{"compound": "SiO2 on Si0.75Ge0.25(001) strained to the silicon lattice", "system": "Si dangling bond (backed by two Si and one Ge, a model of the Pb1 centre) with added F near the interface, at a depth of 1.0 Å in the Si0.75Ge0.25 from interface 1", "method": "HSE06 hybrid DFT", "remark": "one site in one model; shallow levels aren't counted; a lower structure may be missing", "defect charge q stable over the whole Si0.75Ge0.25 bandgap [e]": 0.00}
{"compound": "In on Si's site near the interface of pseudomorphic Si0.75Ge0.25 on Si(001)", "system": "at a depth of 3.4 Å in the Si0.75Ge0.25 from interface 1", "method": "HSE06 hybrid DFT", "remark": "one site in one model; shallow levels aren't counted", "defect charge q stable over the whole Si0.75Ge0.25 bandgap [e]": -1}
{"compound": "V_O defect in the vicinity of the interface between HfO2/SiO2 and Si0.75Ge0.25(001) coherently strained to Si", "system": "a-SiO2, 1.3 Å from interface 1 = upper Si0.75Ge0.25(001) surface in contact with SiO2, 2×Si coordination", "method": "r2SCAN meta-GGA", "remark": "one site in one model; shallow levels aren't counted", "defect charge q stable over the whole Si0.75Ge0.25 bandgap [e]": 0.00}